stishovite (silicon dioxide) (space group P4_2/mnm), point defect Na_Si, dopant: Na, 12.5% / LMBJ / total spin moment per cell 3 μ_B / highest spin magnetic moment among all atomic sites 0.483 μ_B
pyrochlore gadolinium stannate, point defect Si_Sn, 1 in every 8 substituted / DFT (r2SCAN) / total spin moment per cell 56 μ_B / highest spin magnetic moment among all atomic sites 6.750 μ_B
ordered Na0.5Li0.5YF4 (space group Cmcm), point defect O_F (next to 1 Na and 2 Y), 1 in every 16 substituted / MS0 / total spin moment per cell 1 μ_B / highest spin magnetic moment among all atomic sites 0.710 μ_B
rhombohedral potassium niobium oxide, point defect Ni_Nb, dopant: Ni, 25% / mBEEF (remark: doubtful) / total spin moment per cell 1 μ_B
Al6InSb7 (space group R3m), neutral point defect V_Sb (site 6 of 7), 42-atom supercell / hybrid DFT (HSE06) (remark: doubtful) / total spin moment per cell 0.000 μ_B / highest spin magnetic moment among all atomic sites 0.000 μ_B
Bi2MnO6Zn (space group R3), point defect Cd_Zn, 1 in every 4 substituted / DFT (r2SCAN) / total spin moment per cell 12 μ_B / highest spin magnetic moment among all atomic sites 2.622 μ_B
BeH2O2 (space group P2_12_12_1), point defect Au_Be, 1 in every 8 substituted / DFT (r2SCAN) / total spin moment per cell 1 μ_B / highest spin magnetic moment among all atomic sites 0.403 μ_B
ordered Cs2K0.5Li0.5FeF6 (space group R-3m), point defect Ti_Fe, 1 in every 4 substituted / r2SCAN+rVV10 (remark: doubtful: the moment doesn't fit the electron count, so bands are partly filled on this k-mesh) / total spin moment per cell 14.96 μ_B / highest spin magnetic moment among all atomic sites 4.115 μ_B
B2F8V (space group C2/m), neutral point defect v_B, 33-atom supercell / rVV10 / total spin moment per cell 6 μ_B / highest spin magnetic moment among all atomic sites 2.212 μ_B
PbFCl-type calcium hydride chloride (space group P4/nmm), neutral point defect V_Ca, 48-atom supercell / r2SCAN+D4 / total spin moment per cell 2 μ_B / highest spin magnetic moment among all atomic sites 0.260 μ_B
Br6Ga2Pb (space group R3), point defect Ge_Ga (site 1 of 2), 1 in every 8 substituted / rSCAN / total spin moment per cell 1 μ_B / highest spin magnetic moment among all atomic sites 0.253 μ_B
ReO2F3 (rhenium dioxide trifluoride) (space group P2_1/c), point defect Cl_O (site 2 of 2), 1 in every 16 substituted / DFT (LDA) / total spin moment per cell 1 μ_B / highest spin magnetic moment among all atomic sites 0.647 μ_B
BiCaO3 (space group R3), point defect Sn_Bi (site 1 of 2), 1 in every 6 substituted / DFT (LDA) / total spin moment per cell 0.996 μ_B / highest spin magnetic moment among all atomic sites 0.169 μ_B
Ga4NP2As (space group P-4m2), neutral Ga-on-As antisite, 32-atom cell / hybrid DFT (HSE06) (remark: doubtful) / total spin moment per cell 0.000 μ_B
Gd2Nb2O7P (space group P1), dopants far apart / DFT-PBEsol / total spin moment per cell 28 μ_B / highest spin magnetic moment among all atomic sites 6.870 μ_B / pair binding energy (negative = bound) -1.900 eV
rutile germanium oxide, point defect B_Ge, dopant: B, 12.5% / r2SCAN+D3(BJ) / total spin moment per cell 0.969 μ_B / highest spin magnetic moment among all atomic sites 0.236 μ_B
15R-SiC (space group R3m), Re substituting for Si (site 4 of 5), 1 in 35 / DFT (r2SCAN) / total spin moment per cell 1 μ_B / highest spin magnetic moment among all atomic sites 0.526 μ_B
KReO4 (potassium perrhenate) (space group I4_1/a), neutral point defect V_Re, 24-atom supercell / rMS-RPBEl / total spin moment per cell 3 μ_B / highest spin magnetic moment among all atomic sites 0.671 μ_B
chalcopyrite cadmium silicon arsenide, point defect Ir_Si, 1 in every 8 substituted / DFT (r2SCAN) (remark: doubtful: the moment doesn't fit the electron count, so bands are partly filled on this k-mesh) / total spin moment per cell 0.780 μ_B / highest spin magnetic moment among all atomic sites 0.298 μ_B
LiNbO3-type zinc metastannate, vanadium-for-Sn substitution, 1 in every 8 substituted / LC-ωPBE / total spin moment per cell 1 μ_B / highest spin magnetic moment among all atomic sites 1.074 μ_B
InNH5OF4 (space group P-1), neutral H vacancy (site 2 of 5), 24-atom cell / mBJ / total spin moment per cell 1 μ_B / highest spin magnetic moment among all atomic sites 0.816 μ_B
FeSi2 (iron disilicide) (space group Cmce), point defect Li_Fe (site 1 of 2), 1 in every 8 substituted / MS-B86bl (remark: doubtful: the cell isn't fully relaxed) / total spin moment per cell 1.001 μ_B / highest spin magnetic moment among all atomic sites 0.277 μ_B
ordered Hf0.5Zr0.25Ti0.25O2 (space group Pm), point defect N_O (site 7 of 8), dopant: N, 12.5% / AM05 / total spin moment per cell 1 μ_B / highest spin magnetic moment among all atomic sites 0.472 μ_B
SiSe2 (silicon diselenide) (space group P2_1/c), point defect Cr_Si (site 1 of 2), 1 in every 8 substituted / PBEsol+SOC / total spin moment per cell 2.001 μ_B / highest spin magnetic moment among all atomic sites 2.059 μ_B / largest orbital moment magnitude on any atom 0.006 μ_B